With HSE06, we obtain for tetragonal GaAg₂LuS₄ (I4̄) a softest optical mode frequency at q = 0 (negative if unstable) of 35.41 1/cm.
Calculations on tetragonal Hg₂Cd₂SnSe₅ (I4̄m2) with r2SCAN yield a softest optical mode frequency at q = 0 (negative if unstable) of -31.92 1/cm.
Calculations on CdSiF6 (R-3) (+2% biaxial strain in the (10-10) plane) with SevenNet-0 (machine-learned potential) yield a softest optical mode frequency at q = 0 (negative if unstable) of 88.94 1/cm.
Calculations on orthorhombic Al₃Ga₂Sb₃As₂ (Imm2) with PET-OMat-S (machine-learned potential) yield a softest optical mode frequency at q = 0 (negative if unstable) of 52.52 1/cm.
With PBEsol, we obtain for triclinic AlGaCdSSe₃ (P1) ((001) plane strained biaxially by +2%) a softest optical mode frequency at q = 0 (negative if unstable) of 64.02 1/cm.
With PBEsol, we obtain for monoclinic Bi₂Ag₂RbNa₃ (Pm) a softest optical mode frequency at q = 0 (negative if unstable) of 44.76 1/cm.
With BEEF-vdW, we obtain for tetragonal Zr₂Hf₂O (P4/mmm) a softest optical mode frequency at q = 0 (negative if unstable) of 105.2 1/cm.
Calculations on Pb3Ga3Ge2SbO14 (P321) with r2SCAN yield a softest optical mode frequency at q = 0 (negative if unstable) of 11.72 1/cm.
Calculations on Ta4ZnC2P (P-6m2) with MACE-MPA-0 (machine-learned potential) yield a softest optical mode frequency at q = 0 (negative if unstable) of 64.35 1/cm.
Calculations on pyrite-type lead(IV) oxide (Pa3̄) (strained +4.5% in shear between [110] and [001]) with SG4 yield a softest optical mode frequency at q = 0 (negative if unstable) of -52.36 1/cm.
With LDA, we obtain for CuAu-ordered copper aluminium diselenide (P4̄m2) (+1.6% uniaxial deformation along [110]) a softest optical mode frequency at q = 0 (negative if unstable) of 51.71 1/cm.
With r2SCAN, we obtain for wurtzite CdO (P63mc) (+2% uniaxial strain along [1-100]) a softest optical mode frequency at q = 0 (negative if unstable) of 61.03 1/cm.